HISS gives the (010) face of orthorhombic Ca$_{2}$PdCuAl$_{4}$ in Amm2 (8.3 Å thick film) (remark: doubtful: it includes the strain energy of another functional's geometry) a surface energy of 1.27 J/m2.
PET-OMAD-S (machine-learned potential) predicts that the (100) face of monoclinic Ta$_{4}$CS$_{5}$ in C2/m (7.3 Å thick film) has a surface energy of 0.31 J/m2.
r²SCAN+D3(BJ) predicts that the (11$\bar{2}$0) face of trigonal In$_{2}$Ga$_{2}$P$_{3}$As in P3m1 (6.0 Å thick film) has a surface energy of 0.77 J/m2.
SevenNet-l3i5 (machine-learned potential) predicts that the (100) face of tetragonal CrCuAl in P4/nmm (8.8 Å thick film) has a surface energy of 2.12 J/m2.